Computed values

Ti2Cr2AlC3 (P63/mmc) was studied in GGA-PBEsol, where its average volume per atom equals 10.4 A^3/atom.
Within r²SCAN, Sc3B4C (Cm) is found to have a calculated band gap of 0.00 eV.